Calculated properties

[r2SCAN meta-GGA] ordered Rb₀.₅Na₀.₅TaO₃ (space group No. 123): ρ_calc = 7.41 g/cm³, energy relative to competing phases = 25 meV atom⁻¹, cohesive energy per atom = 6.31 eV/atom
[r2SCAN meta-GGA] (101) SrCu₃Si₂ surface (space group No. 12): surface energy per unit area = 1.03 J/m2
[r2SCAN meta-GGA] La₂PtGe (space group No. 38): ρ_calc = 8.55 g/cm³, energy relative to competing phases = 29 meV atom⁻¹, cohesive energy per atom = 5.46 eV/atom, DOS at EF = 0.38 per eV per atom
[r2SCAN meta-GGA] Y3SiN2 (space group Pmma), no spin: ρ_calc = 5.06 g/cm³, cohesive energy per atom = 5.90 eV/atom, DOS at EF = 0.229 per eV per atom
[Meep, on r2SCAN] Fe₃CoGa (space group No. 8): ER of the wire-grid polarizer (WGP) at 248 nm = 21.6 dB, pass-axis transmittance of the wire grid at 248 nm = 44 %
[r2SCAN+rVV10] Ni₃InSnSe₂ (space group No. 166): modulus of rigidity = 41 GPa, E-modulus = 107 GPa
[G0W0 with spin-orbit coupling] LaGaSe₂ (space group No. 6): calculated bandgap energy = 1.07 eV
[r2SCAN+rVV10] SrTh₂Te₅ (space group No. 140): lattice thermal conductivity along the most conductive direction at 300 K (BTE, r2SCAN) = 0.70 W/m·K
[HSE06 with spin-orbit coupling where it matters, over all directions] PbAl₂S₄ (space group No. 97): electron effective mass m* = 0.31 m_0
[r2SCAN meta-GGA] strontium pyrotantalate (space group No. 12): clamped-ion dielectric permittivity ε(∞) = 3.09, lowest optical phonon frequency at Γ = 75 cm^-1, highest zone-centre phonon wavenumber with the longitudinal-optical (LO) correction = 918 cm^-1
[r2SCAN+DMFT at 600 K with a fixed double counting] Fe₅Co₄Ge (space group No. 166), double counting: fixed, bands: r2scan, kelvin: 600: change in resistivity ρ on lowering the assumed scattering rate from Γ to Γ/10 = 4 %, DMFT power factor in the paramagnetic state at 600 K = 1.4 μW/(cm K²), electronic contribution to the thermal conductivity of the paramagnetic phase at 600 K (DMFT) = 12.0 W/m·K
[derived from AMSET without the carriers' screening of phonons (r2SCAN's bands fitted to HSE06's, with spin-orbit coupling), and from the phonons' Boltzmann equation (r2SCAN)] AlSiP (space group No. 156), temperature: 300: ZT_max (n-type, T = 600 K, κph scaled from 300 K) = 0.055